Formula	Space group	Case	Theory	Result
Au2Pt7	P-31m, trigonal	-	DFT (PBEsol)	single-crystal elastic constant C33 360.7 GPa; single-crystal elastic constant C44 41.02 GPa; isotropic Poisson ratio (VRH) 0.393; longitudinal wave speed cL in a polycrystal 4.021 km/s; shear sound speed (polycrystalline) 1.689 km/s; θD from elastic constants 228.4 K
Cu5AgSe	P4/mmm, tetragonal	-	DFT (PBEsol)	single-crystal elastic constant C33 165.8 GPa; single-crystal elastic constant C44 29.51 GPa; isotropic Poisson ratio (VRH) 0.391; longitudinal wave speed cL in a polycrystal 4.330 km/s; shear sound speed (polycrystalline) 1.835 km/s; θD from elastic constants 256.9 K
Ti2N2Se	P6_3/mmc, hexagonal	on the lattice of Hf2N2Se	DFT (r2SCAN)	single-crystal elastic constant C33 107.4 GPa; single-crystal elastic constant C44 24.91 GPa; isotropic Poisson ratio (VRH) 0.298; longitudinal wave speed cL in a polycrystal 4.927 km/s; shear sound speed (polycrystalline) 2.643 km/s; θD from elastic constants 357.7 K
CdGeN2	I-42d, tetragonal	-	DFT (r2SCAN)	single-crystal elastic constant C33 184.4 GPa; single-crystal elastic constant C44 109.5 GPa; isotropic Poisson ratio (VRH) 0.304; longitudinal wave speed cL in a polycrystal 6.219 km/s; shear sound speed (polycrystalline) 3.297 km/s; θD from elastic constants 465.0 K
Sr2NiAg	P6_3/mmc, hexagonal	on the lattice of Sr2NiCu	DFT (r2SCAN)	single-crystal elastic constant C33 48.40 GPa; single-crystal elastic constant C44 4.47 GPa; isotropic Poisson ratio (VRH) 0.387; longitudinal wave speed cL in a polycrystal 3.318 km/s; shear sound speed (polycrystalline) 1.424 km/s; θD from elastic constants 154.2 K
Rb2TiClBr5	I4mm	-	DFT (PBEsol)	single-crystal elastic constant C33 19.04 GPa; single-crystal elastic constant C44 8.90 GPa; median optical transition energy E_med 5.218 eV; isotropic Poisson ratio (VRH) 0.282; longitudinal wave speed cL in a polycrystal 2.369 km/s; shear sound speed (polycrystalline) 1.305 km/s
Ru2NiPtSi2	P4/mmm, tetragonal	-	DFT (PBEsol)	single-crystal elastic constant C33 386.1 GPa; single-crystal elastic constant C44 112.5 GPa; isotropic Poisson ratio (VRH) 0.319; longitudinal wave speed cL in a polycrystal 5.825 km/s; shear sound speed (polycrystalline) 3.006 km/s; θD from elastic constants 430.6 K
Ti5C4O	R-3m	-	DFT (PBEsol)	single-crystal elastic constant C33 454.8 GPa; single-crystal elastic constant C44 167.7 GPa; isotropic Poisson ratio (VRH) 0.221; longitudinal wave speed cL in a polycrystal 9.730 km/s; shear sound speed (polycrystalline) 5.821 km/s; θD from elastic constants 894.0 K
BaAgTeF	P4/nmm, tetragonal	on the lattice of EuAgTeF	DFT (PBEsol)	single-crystal elastic constant C33 84.85 GPa; single-crystal elastic constant C44 42.10 GPa; isotropic Poisson ratio (VRH) 0.344; longitudinal wave speed cL in a polycrystal 4.084 km/s; shear sound speed (polycrystalline) 1.993 km/s; θD from elastic constants 241.5 K